- Zn<sub>3</sub>P<sub>2</sub>S<sub>8</sub> [P-4n2], interstitial sulfur (S<sub>i</sub>): r²SCAN with HSE06 band edges (remark: further charges may be stable) charge-state transition level (0/+2) referenced to the VBM 0.56 eV, charge-state transition level (0/+2) under the CBM 2.90 eV, charge-state transition level (-2/0) referenced to the VBM 2.69 eV, charge-state transition level (-2/0) under the CBM 0.77 eV